First-principles data

Compound; Case; Functional; Remark; Log10 of the rate of crossing the barrier in s⁻¹ (from the gas at 1 Torr, per free site, 400 °C); Log10 of the rate of crossing the barrier in s⁻¹ (from the gas at 1 Torr, per free site, 600 °C); Log10 of the rate of crossing the barrier in s⁻¹ (from the gas at 1 Torr, per free site, 800 °C); Log10 of the rate of crossing the barrier in s⁻¹ (from the gas at 1 Torr, per free site, 1000 °C); Log10 of the rate constant of crossing the barrier in s⁻¹ (from the adsorbed state, 400 °C); Log10 of the rate constant of crossing the barrier in s⁻¹ (from the adsorbed state, 600 °C)
clean Si(001)-2×1; reaction GeH4(g) → GeH3* + H* (dissociative adsorption) at the two atoms of one dimer (bare Ge and bare Ge), 2.36 nm² cell; transition-state theory on rev-vdW-DF2//r2SCAN+rVV10; r2SCAN+rVV10 missed its lab check on barriers; 0.7; 1.3; 1.7; 2.1; 7.7; 8.8